Within r²SCAN, for its lowest face, manganese scandium oxide (MnSc2O4) (Fd-3m) is found to have an E_surf of 1.23 J m-2 and an ionisation potential (IP) of the facet of 4.78 eV.
SiSe (Cmc21) was studied in r²SCAN, for its lowest face, where its E_surf equals 0.04 J m-2 and its ionisation potential (IP) of the facet equals 4.92 eV.
Within r²SCAN, for its lowest face, hexagonal perovskite BaNiO3 is found to have an E_surf of 0.69 J m-2 and an ionisation potential (IP) of the facet of 3.88 eV.